| Compound | Symmetry | Case | Method | Remark | E_surf [J/m2] | measured |
|---|---|---|---|---|---|---|
| RbSn2Tl2 | I4/mmm, No. 139 | (112) slab | r2SCAN+rVV10 | - | 0.50 | - |
| wurtzite CdO | P63mc | (20-21) surface | r²SCAN | may be polar | 1.08 | CdO (Fm-3m): mean surface energy = 0.5 J/m² (rough surface enthalpy from heat of dissolution of powder, heat of solution calorimetry) |
| In2MgTe4 | I-4, No. 82 | (110) slab | r²SCAN | may be polar | 0.41 | - |
| Ag5B3 | I4/mcm, No. 140 | (103) slab | r²SCAN | - | 0.40 | - |
| O20Sn7Ti3 | Cmmm, No. 65 | (110) slab | r²SCAN | - | 1.29 | - |
| Sc5As2 | C2/c | (20-1) surface | r²SCAN | - | 1.14 | - |
| BiLaO3 | R3c, No. 161 | (12-32) slab | r²SCAN | - | 0.73 | - |
| As4CdGa4S | R3m, No. 160 | (11-23) slab | r²SCAN | may be polar | 0.81 | - |
| BKO8P2Sr | Cc, No. 9 | (021) slab | r²SCAN | perhaps lowered by a distortion | 0.72 | - |
| ordered Cd0.75Zn0.25Te | I-42m, No. 121 | (103) slab | r2SCAN+rVV10 | - | 0.52 | - |
| Sc4SeS4 | C2/m | (001) surface | r²SCAN | - | 0.63 | - |
| BaCaSn | Pnma, No. 62 | (112) slab | r²SCAN | - | 0.65 | - |
| Ag2HgS4Si | I-42m, No. 121 | (001) slab | r2SCAN+rVV10 | - | 0.45 | - |
| N3Pr4 | R-3m, No. 166 | (0001) slab | r²SCAN | - | 0.80 | - |
| Na2ZnPtO4 | P2/m | (10-1) surface | r²SCAN | may be polar | 1.18 | - |
| AlCa3Ga3 | Imm2, No. 44 | (001) slab | r²SCAN | - | 0.51 | - |
| Al5Ba5Cd | P-6m2, No. 187 | (10-13) slab | r²SCAN | perhaps lowered by a distortion | 0.62 | - |
| Mg3SbN | Pm-3m | (110) surface | r²SCAN | - | 1.08 | - |
| Ni4Si | Cmmm, No. 65 | (131) slab | r²SCAN | - | 2.24 | - |
| Ag3AsSe4 | Pmn2_1, No. 31 | (100) slab | r²SCAN | may be polar | 0.31 | - |
| Bi2SeS2 | R-3m | (0001) surface | r2SCAN+rVV10 | - | 0.14 | - |
| GeTa | Pnma, No. 62 | (110) slab | r²SCAN | - | 0.96 | - |
| TeY2Zn2 | P-6m2, No. 187 | (10-12) slab | r2SCAN+rVV10 | - | 1.12 | - |
| AlMn3Nb2 | P6_3/mmc, No. 194 | (11-21) slab | r²SCAN | - | 2.34 | - |
| La3NiAu3 | R-3 | (11-20) surface, no spin | r2SCAN+rVV10 | perhaps lowered by a distortion | 1.07 | - |
| Al3RuSc2 | P6_3/mmc, No. 194 | (21-30) slab | r²SCAN | - | 1.62 | - |
| InLu2 | P6_3/mmc, No. 194 | (10-12) slab | r²SCAN | - | 1.22 | - |
| CV2 | P-3m1, No. 164 | (01-12) slab | r²SCAN | - | 2.90 | - |
| Cu2Sb-type MnAlGe | P4/nmm | (110) surface | r²SCAN | - | 1.27 | - |
| YSbO4 | P-1 | (001) surface | r²SCAN | - | 1.17 | - |
| Cu2GeS2Se | Imm2, No. 44 | (010) slab | r²SCAN | - | 0.41 | - |
| Pd3Te8 | R-3, No. 148 | (11-20) slab | r²SCAN | - | 0.32 | - |